DFT results

We ran PBE0-D3(BJ)//ωB97X-D3(BJ) on the gas-phase dissociative electron attachment e⁻ + TaEtCl3 → TaCl3⁻ + C2H5 (remark: not checked against measurements; a ground state's spin is unsure) and found that its minimum energy thermochemically required for the reaction at 0 K is 1.31 eV.